{"compound": "monoclinic hafnia", "space_group": "P2₁/c", "system": "substitutional indium on the hafnium site, charge +1, spin 1, about C1 symmetry, nucleus: O with 2 Hf at 2.14 to 2.29 Å and 1 In at 2.21 Å, with the most spin", "method": "HSE06 hybrid DFT", "remark": "a lower, rearranged state exists", "smallest-magnitude principal value of the ¹⁷O hyperfine tensor [MHz]": 35.8, "¹⁷O principal hyperfine coupling constant (middle by magnitude) [MHz]": 39.1, "oxygen-17 hyperfine interaction tensor eigenvalue farthest from zero [MHz]": -146, "core spin-polarisation contribution to A_iso(¹⁷O) [MHz]": 53.2}